rhombohedral BiGaO3 (space group No. 161); r2SCAN+rVV10; density 9.09 g/cm³; cohesive energy per atom 4.55 eV/atom
C15 CaPd2; r2SCAN meta-GGA; density 7.45 g/cm³; cohesive energy per atom 4.14 eV/atom; D(EF) 0.55 per eV per atom
Hf2FeP2 (space group P-3m1); r2SCAN+rVV10; density 10.18 g/cm³; cohesive energy per atom 6.16 eV/atom; D(EF) 0.24 per eV per atom
tetragonal Ca5Si3 (space group No. 140); r2SCAN meta-GGA; density 2.19 g/cm³; energy above the convex hull of competing phases -4 meV/atom; cohesive energy per atom 3.62 eV/atom; D(EF) 0.25 per eV per atom; vs expt.: density = 2.22 g/cm³ (Cr5B3 type, single crystal, X-ray density)